Calculated properties

zinc bismuth telluride (ZnBi2Te4) (R-3m, rhombohedral), at the lattice parameters of MnBi2Te4 by rev-vdW-DF2 → mean distance to the nearest neighbour 3.001 Å, mean distance from the Zn site to its 6 nearest neighbours 2.921 Å
intermetallic MnAg (Pm-3m, cubic), at the lattice parameters of CdAg by PBEsol → mean distance to the nearest neighbour 2.864 Å, mean distance from the Mn site to its 8 nearest neighbours 2.864 Å
vanadium tantalum carbide (VTa2C3) (P-3m1, trigonal), at the lattice parameters of HfTa2C3 by r2SCAN → mean distance to the nearest neighbour 2.248 Å, mean distance from the V site to its 6 nearest neighbours 2.228 Å
rutile HfO2 (P42/mnm) by PBEsol (remark: doubtful) → mean distance to the nearest neighbour 2.087 Å, lattice constant a 4.839 Å, mean distance from the Hf site to its 6 nearest neighbours 2.089 Å
lead zinc selenide (PbZnSe2) (I4/mcm, tetragonal), at the lattice parameters of PbZnTe2 by r2SCAN → mean distance to the nearest neighbour 2.803 Å, mean distance from the Se site to its 2 nearest neighbours 2.575 Å
tantalum niobium chromium nitride (Ta2NbCrN4) (P3m1, trigonal), ε_biax = +3.6% in the (0001) plane, all other strains zero by PBE (remark: doubtful) → mean distance to the nearest neighbour 1.980 Å, shortest distance from N to its first shell of neighbours 1.911 Å, longest distance from N to its first shell of neighbours 2.295 Å
ScB7N8 (Cm, monoclinic), [010] axis strained by +3%, remaining dimensions unchanged by PBE+D3(BJ) → mean distance to the nearest neighbour 1.488 Å, shortest distance from B to its first shell of neighbours 1.393 Å, longest distance from B to its first shell of neighbours 1.670 Å
WSTe, nanosheet by PBE → mean distance to the nearest neighbour 2.538 Å, height between the outermost atoms 3.393 Å, lattice constant a 3.366 Å, mean distance from the W site to its 6 nearest neighbours 2.585 Å
scandium rhenium tin carbide (ScRe5Sn2C2) (I4/mmm, tetragonal), at the lattice parameters of ScMn5Sn2C2 by PBE → mean distance to the nearest neighbour 2.211 Å, mean distance from the Re site to its 2 nearest neighbours 2.030 Å
Sb2Te3, sheet by PBEsol → mean distance to the nearest neighbour 2.903 Å, height between the outermost atoms 6.445 Å, lattice constant a 4.218 Å, lattice constant b 10.50 Å, mean distance from the Te site to its first shell of neighbours 2.945 Å
MoGeSi (Cmcm, orthorhombic), [100], [010] shear strain component = +1.12% by PBE → mean distance to the nearest neighbour 2.641 Å, shortest distance from Ge to its first shell of neighbours 2.640 Å, longest distance from Ge to its first shell of neighbours 2.752 Å
ordered In0.5Ga0.5Se (I222, orthorhombic), at the lattice parameters of InGaTe2 by PBE → mean distance to the nearest neighbour 2.770 Å, mean distance from the Se site to its 2 nearest neighbours 2.589 Å
zirconium niobium silicide (ZrNbSi4) (Amm2, orthorhombic), at the lattice parameters of TiNbSi4 by PBEsol → mean distance to the nearest neighbour 2.493 Å, mean distance from the Zr site to its 10 nearest neighbours 2.688 Å
ordered Sb2S1.5Te1.5 (C2/m, monoclinic), ε_biax = +2% in the (001) plane, all other strains zero by r2SCAN+D3(BJ) → mean distance to the nearest neighbour 2.764 Å, shortest distance from Te to its first shell of neighbours 2.976 Å, longest distance from Te to its first shell of neighbours 3.116 Å
ordered TiSi0.75Ge0.25 (P2/m, monoclinic), [100] axis strained by +1.5%, remaining dimensions unchanged by PBE → mean distance to the nearest neighbour 2.621 Å, shortest distance from Si to its first shell of neighbours 2.597 Å, longest distance from Si to its first shell of neighbours 3.074 Å
strontium ruthenium tin oxide (Sr2RuSnO6) (C2/m, monoclinic), ε_biax = +2% in the (100) plane, all other strains zero by PBE → mean distance to the nearest neighbour 2.145 Å, shortest distance from O to its first shell of neighbours 2.038 Å, longest distance from O to its first shell of neighbours 2.141 Å
Ge2SbGaTe5 (P3m1, trigonal), ε_biax = -2.4% in the (0001) plane, all other strains zero by rev-vdW-DF2 → mean distance to the nearest neighbour 2.893 Å, shortest distance from Te to its first shell of neighbours 2.753 Å, longest distance from Te to its first shell of neighbours 3.154 Å
Ga3ScAl2N6 (P31m), +1% biaxial strain in the (0001) plane, other dimensions held by PBEsol → mean distance to the nearest neighbour 1.940 Å, shortest distance from Al to its first shell of neighbours 1.896 Å, longest distance from Al to its first shell of neighbours 1.911 Å
intermetallic LaInGa (P-6m2, hexagonal), at the lattice parameters of LaHgGa by PBEsol → mean distance to the nearest neighbour 2.907 Å, mean distance from the In site to its 3 nearest neighbours 2.703 Å
Sb2SeTe2, nanosheet, ε_biax = +1.2% in plane by PBE → mean distance to the nearest neighbour 3.019 Å, height between the outermost atoms 7.010 Å, shortest distance from Se to its first shell of neighbours 3.050 Å, longest distance from Se to its first shell of neighbours 3.050 Å
barium zirconium lead oxide (Ba2ZrPbO6) (I4/m, tetragonal), ε_biax = +1.6% in the (001) plane, all other strains zero by PBEsol → mean distance to the nearest neighbour 2.247 Å, shortest distance from O to its first shell of neighbours 2.081 Å, longest distance from O to its first shell of neighbours 2.202 Å
TiSnS2Se2, nanosheet, ε_biax = -1% in plane by LDA → mean distance to the nearest neighbour 2.472 Å, height between the outermost atoms 3.190 Å, shortest distance from Se to its first shell of neighbours 2.536 Å, longest distance from Se to its first shell of neighbours 2.694 Å
cobalt nickel silicide (CoNi3Si8) (R-3m, rhombohedral), [1-100], [11-20] shear strain component = +2.25% by PBE → mean distance to the nearest neighbour 2.316 Å, shortest distance from Si to its first shell of neighbours 2.286 Å
BaCaTi2O6 (P4/mmm), +1.5% biaxial strain in the (001) plane, other dimensions held by PBEsol → mean distance to the nearest neighbour 2.117 Å, shortest distance from Ti to its first shell of neighbours 1.892 Å, longest distance from Ti to its first shell of neighbours 2.016 Å